First-principles data

Ta2VMn [No. 10] was studied in DFT-PBE (remark: without LO-TO splitting), where its highest optical phonon frequency at Γ equals 260 cm-1.